At the optPBE-vdW level, pyrochlore Ru<sub>2</sub>Y<sub>2</sub>O<sub>7</sub> ((001) biaxial strain, ε = -2%) shows a net magnetization of 0.07 Bohr magnetons per atom.
At the DFT-PBEsol level, Hf2TiO5 (Cmc21) (at 6 GPa) (remark: doubtful: it relaxed to a cell whose proportions differ from the given one's by over 8%) shows a net magnetization of 0.08 Bohr magnetons per atom.
At the DFT (LDA) level, Co2B (I4/mcm) (+2.4% biaxial strain in the (001) plane) shows a net magnetization of 0.50 Bohr magnetons per atom. Measurements on unstrained Co2B (Al2Cu type, I4/mcm) find a saturation moment per atom of 0.507 μB (bulk magnetic measurements).
According to LAK, cubic ZrCuF6 (Fm-3m) has a net magnetization of 0.12 Bohr magnetons per atom.
According to v2-sregTM, CrSn2 (P6222) (+0.75% biaxial strain in the (0001) plane) has a net magnetization of 0.88 Bohr magnetons per atom.
According to revTPSS, Co<sub>2</sub>SrBaO<sub>6</sub> (P-6m2, hexagonal) has a net magnetization of 0.20 Bohr magnetons per atom.
According to PBEsol+SOC, ZnCr (Pm-3m, cubic) has a net magnetization of 0.00 Bohr magnetons per atom.
According to HISS, Fe5Cd (Cmmm) (remark: doubtful: the run may have ended in a false, metastable or unconverged electronic or spin state) has a net magnetization of 2.57 Bohr magnetons per atom.
At the DFT-HSE06 level, VS<sub>2</sub> (Pa-3, cubic) (spin-parallel state) shows a net magnetization of 1.00 Bohr magnetons per atom.
At the PBEsol+SOC level, FeAgS<sub>2</sub> (P6<sub>3</sub>/mmc, hexagonal) shows a net magnetization of 0.25 Bohr magnetons per atom.
According to vdW-DF2, FeYSr<sub>2</sub>O<sub>6</sub> (Fm-3m, cubic) has a net magnetization of 0.30 Bohr magnetons per atom.
According to DFT-PBEsol, Cu<sub>2</sub>Ni<sub>4</sub>Co (C2/m, monoclinic) has a net magnetization of 0.52 Bohr magnetons per atom.